compound & space group & system & theory & result \\
\hline
orthorhombic PdGe & - & neutral germanium-on-palladium antisite defect, 32-site supercell & DFT (r2SCAN) & mean outward shift of the defect site's first shell of neighbours 0.061 Å; largest shift of a host atom 0.175 Å \\
NaLiNb2O6 & R3m & - & DFT (PBEsol) & hole mass (harmonic mean over directions) 1.596 m_e \\
ordered Mo$_{0.5}$W$_{1.5}$Pt$_3$Au$_3$ & I4mm, no. 107 & - & DFT (PBEsol) & density of states within about 0.4 eV of the Fermi level 1.456 states/eV per atom \\
MgCaLi$_4$Si$_2$ & R3m, no. 160 & - & PET-OMat-S (machine-learned potential) & formation energy -0.24 eV/atom \\
Mo$_2$NbS$_6$ & Cm, no. 8 & nanosheet, 1 monolayer & PBE+D3(BJ) & mean distance to the nearest neighbour 2.414 Å; height between the outermost atoms 3.110 Å; lattice constant a 5.576 Å \\
ordered Mg$_{0.75}$Cd$_{0.25}$O & P-43m, no. 215 & - & DFT (PBEsol) & hole mass (harmonic mean over directions) 1.484 m_e; shear modulus (Hill average) 36.81 GPa; Young's modulus (Hill average) 99.86 GPa; highest zone-centre vibration of the computed cell 519.7 cm⁻¹; energy of mixing from CdO and MgO in the F-43m structure -0.623 meV/atom; Poisson's ratio (Hill average) 0.356 \\
Al$_6$WZr & C2/m, no. 12 & neutral zirconium-on-aluminum antisite defect (next to 8 Al, 2 W and 2 Zr), in-plane biaxial strain of +1%, (001)-oriented ({101} in the tetragonal setting), supercell size 24 atoms, elemental reference states & DFT (PBEsol) & formation energy 0.08 eV \\
Na$_2$SeO$_4$ & Fddd, no. 70 & neutral native selenium interstitial, 28-atom supercell, referenced to the pure elements & DFT (PBEsol) & formation energy 2.31 eV \\